GGA-PBEsol gives monoclinic Al₃P₂As (Cc, monoclinic) a formation energy per atom of -0.53 eV/atom. GGA-PBEsol gives hexagonal HgZnS₂ (P6₃mc, hexagonal) a formation energy per atom of -0.46 eV/atom. GGA-PBE gives orthorhombic Pb₂BiTaO₆ (Amm2, orthorhombic) (remark: doubtful: it includes the strain energy of another functional's geometry) a formation energy per atom of -1.66 eV/atom. GGA-PBEsol gives hexagonal CaCuSi (P6̄2m, hexagonal) (remark: doubtful: it includes the strain energy of another functional's geometry) a formation energy per atom of -0.28 eV/atom. GGA-PBE gives tetragonal GeBiSbSe₄ (I4̄m2, tetragonal) (remark: doubtful: it includes the strain energy of another functional's geometry) a formation energy per atom of -0.18 eV/atom. r²SCAN+D3(BJ) gives MoReS4 (R3m) a formation energy per atom of -0.72 eV/atom. r²SCAN+D3(BJ)-ATM predicts that cubic NaLaZr₂O₆ (Fm3̄m, cubic) has a formation energy per atom of -3.36 eV/atom. MACE-MPA-0 (machine-learned potential) gives Al2GaN3 (P3m1) a formation energy per atom of -1.15 eV/atom. GGA-PBEsol predicts that BaB6 (Pm-3m) has a formation energy per atom of -0.42 eV/atom. Measurements on BaB6 (Pm-3m) find a formation enthalpy of -79.6 kcal/mol (298 K). revTPSS gives trigonal copper(I) aluminate (P3m1, trigonal) (remark: doubtful: it includes the strain energy of another functional's geometry) a formation energy per atom of -1.59 eV/atom. LDA gives InPO4 (Pnma) (remark: doubtful: it includes the strain energy of another functional's geometry) a formation energy per atom of -2.30 eV/atom. GGA-PBEsol gives rhombohedral Y₃Sc₃GaN₇ (R3m, rhombohedral) (remark: doubtful: it includes the strain energy of another functional's geometry) a formation energy per atom of -1.66 eV/atom.